First-principles data

At the HISS level, an O vacancy near the amorphous Al2O3/β-Ga2O3(-201) interface (at a depth of 5.0 Å in amorphous Al2O3 from interface 1, 3-fold coordinated by Al) (remark: one site in one model; a metastable level in HSE06; the same calculation in HSE06 missed its lab check) shows a thermodynamic transition level ε(+1/0) relative to the β-Ga2O3 VBM of 4.82 eV. At the r2SCAN level, an O vacancy near the amorphous SiO2/β-Ga2O3(-201) interface (distance into β-Ga2O3 from interface 1: 1.0 Å) (remark: one site in one model; a metastable level in HSE06; the same calculation in HSE06 missed its lab check) shows a thermodynamic transition level ε(+1/0) relative to the β-Ga2O3 VBM of 1.40 eV.